DFT results

Calculations on the (10-11) surface of Sm2Co7B3 (space group P6/mmm) (ending in B (out of CoB) over 3 Co and, on the other side, ending in Co (out of CoB) over Sm) with r2SCAN yield a mean surface energy of 2.27 J/m² and a mean tensile surface stress averaged over directions of 1.3 N/m.